{"formula": "interstitial B at the coincidence interface of Pnma NiSi(010) with Ta-terminated WC-type TaN(0001)", "case": "Γ = 1/1.42 atoms/nm², 5:19 interface supercell, twisted by 7.4°, TaN lattice strained 3.5% and -3%", "xc": "r²SCAN", "remark": "not checked against measurements; an idealized interface, with no sites tried inside the TaN; the host has moments that may be an artifact; the conductor would break within itself first", "E_seg,FS (interstitial site in bulk NiSi, solute on the TaN fracture surface, negative if favourable) [eV]": -2.24}